First-principles data

compound & space group & case & theory & closest S-Cu contact [Å] & displacement of S from the ideal lattice site [Å] \\
\hline
copper (Cu) & Fm$\bar{3}$m & pair of substitutional Al and S atoms on the Cu sublattice, supercell of 108 sites, relaxed pair distance 5.13 Å, unrelaxed 5.05 Å, 1 shared host neighbour & r2SCAN meta-GGA & 2.51 & 0.07 \\